DFT results

* ordered In$_{0.875}$Al$_{0.125}$Sb(110) surface in F-43m: RPBE (remark: on the In3AlSb4 side of (110), C nearest to In, O to Al and Sb) final-state energy E$_{FS}$ for CO$_2$ dissociation (adjacent fragments, RPBE) 0.49 eV